DFT-r2SCAN run on Ho-Ag-Sn compound HoAgSn (P6_3mc), (10-12) surface, Ag termination above Sn and 2 Ho finished: work function φ = 3.86 eV